First-principles data

At the r2SCAN meta-GGA level, Er2Ni12P7 [P-6] shows an Er-5d N(EF) per eV per Er atom of 0.39, a Ni-3d N(EF) per eV per Ni atom of 0.55 and a P-3p N(EF) per eV per P atom of 0.28.
According to r2SCAN meta-GGA, In5Ni2Zr [I4/mmm, tetragonal] has a σ_abs/V for a small spherical nanoparticle in water at λ = 400–700 nm of 11 μm²/μm³ and a σ_abs/V for a small spherical nanoparticle in water at λ = 700–1350 nm of 4.3 μm²/μm³.
According to r2SCAN+U, V2In3F9 [R-3c, rhombohedral] has a bandgap pressure coefficient αP of -7.4 meV/GPa, a theoretical band gap volume deformation potential of 0.09 eV, a theoretical derivative of the smallest direct gap with respect to ln V of 0.06 eV, a fractional change in magnetic moment per fractional change in volume of -0.01 and a bulk modulus of elasticity of 12.8 GPa.
At the r2SCAN meta-GGA level, ZrVAs [P21/m] shows a n(Zr 4d) per atom summed over filled states of 3.3, an EF-referenced center of mass of the occupied Zr 4d partial DOS of -2.56 eV, a n(V 3d) per atom summed over filled states of 4.0, an EF-referenced center of mass of the occupied V 3d partial DOS of -1.80 eV, a n(As 4s) per atom summed over filled states of 1.5 and an EF-referenced center of mass of the occupied As 4s partial DOS of -12.39 eV.
At the r2SCAN meta-GGA level, Al2In2Ba [I4/mmm, tetragonal] shows a dNN(Al–Al) of 2.63 angstrom, a shortest In–Al bond length of 2.87 angstrom and a shortest Ba–Al bond length of 3.65 angstrom.
According to r2SCAN meta-GGA, RuMgGe [P4/nmm, tetragonal] has a Ru quadrupolar coupling constant CQ (absolute value) of 64.5 MHz, a frequency of the uppermost Ru NQR line of 19.3 MHz, a principal component of the electric field gradient at the germanium site of -2.53 ×10²¹ V/m², an asymmetry parameter of the electric field gradient at Ge of 0.00, a Ge quadrupolar coupling constant CQ (absolute value) of 12.0 MHz and a frequency of the uppermost Ge NQR line of 2.00 MHz.
According to r2SCAN+U shifted to the HSE06 gap, SnCoTeO6 [P-31c, trigonal] has a direct absorption onset at α = 1 μm⁻¹ of 3.60 eV, a theoretical offset of the absorption onset above the band gap of 0.51 eV, a direct absorption onset at α = 10 μm⁻¹ of 4.75 eV, an α_direct at λ = 589 nm of 0.00 per μm and a theoretical maximum power conversion efficiency of a 0.5 μm thick solar cell from direct absorption of 0.8 %.
At the r2SCAN meta-GGA level, GaCoMn [I4mm, tetragonal] shows a shortest Co–Ga bond length of 2.51 angstrom and a shortest Mn–Co bond length of 2.53 angstrom.
According to r2SCAN+rVV10, RbKZn2Sb2 [P-3m1] has a K quadrupolar coupling constant CQ (absolute value) of 0.924 MHz, a frequency of the uppermost K NQR line of 0.462 MHz, a principal component of the electric field gradient at the zinc site of 11.2 ×10²¹ V/m², an asymmetry parameter of the electric field gradient at Zn of 0.00, a Zn quadrupolar coupling constant CQ (absolute value) of 33.2 MHz and a frequency of the uppermost Zn NQR line of 9.95 MHz.
According to r2SCAN meta-GGA, ZnMgCa4 [F-43m, cubic] has a magnetisation μ0M of 0.005 T and a degree of spin polarisation at the Fermi energy of 5 %.
According to r2SCAN meta-GGA, Al6Pt3Ca [P21/m, monoclinic] has an imaginary part of the interband dielectric function at 3 eV of 10 and an imaginary part of the interband dielectric function at 5 eV of 7.8.
At the r2SCAN+U level, FeTl2F6 [P-1, triclinic] shows a shortest Fe–F bond length of 1.93 angstrom and a shortest Tl–F bond length of 2.35 angstrom.
At the r2SCAN+U level, Pu3FeBa4O12 [P-1, triclinic] shows a magnetisation μ0M of 0.29 T.
According to r2SCAN meta-GGA, Sn5Pd3Y2 [Cmc21, orthorhombic] has a n(Y 4d) per atom summed over filled states of 2.1, an EF-referenced center of mass of the occupied Y 4d partial DOS of -2.88 eV, a n(Pd 4d) per atom summed over filled states of 9.3, an EF-referenced center of mass of the occupied Pd 4d partial DOS of -4.03 eV, a n(Sn 5s) per atom summed over filled states of 1.4 and an EF-referenced center of mass of the occupied Sn 5s partial DOS of -7.92 eV.
At the r2SCAN meta-GGA level, Ni3V2B2 [Cmmm, orthorhombic] shows an imaginary part of the interband dielectric function at 0.5 eV of 95, an imaginary part of the interband dielectric function at 0.75 eV of 74, an imaginary part of the interband dielectric function at 1 eV of 55, an imaginary part of the interband dielectric function at 1.25 eV of 42, an imaginary part of the interband dielectric function at 1.5 eV of 31 and an imaginary part of the interband dielectric function at 2 eV of 23.
At the r2SCAN + SOC level, AuYSrS3 [Cmcm, orthorhombic] shows an energy separation of the spin-split valence bands of 0.00 meV, a spin-splitting parameter α of the valence band of 0.00 eV Å, a spin splitting of the conduction band of 0.00 meV and a spin-splitting coefficient α for conduction electrons of 0.00 eV Å.